Calculations on interstitial B at the Al3Sc(111)/N-terminated TiN(111) coincidence interface (1 solute per 0.87 nm², 1:4 surface unit cell match, twist angle 0°, TiN strain -3.4% and -3.4%) with PBEsol (remark: not checked against measurements; an idealized interface, with no sites tried inside the TiN) yield an energy of the solute at its most stable segregation site minus that at an interstitial site in bulk Al3Sc of -0.03 eV.